Computed values

With r2SCAN, we obtain for trigonal Mn9Ag2IrN3 (P-3m1) (remark: doubtful: it includes the strain energy of another functional's geometry) an energy of mixing from Mn3IrN and Mn3AgN in the Pm-3m structure of -14.59 meV/atom.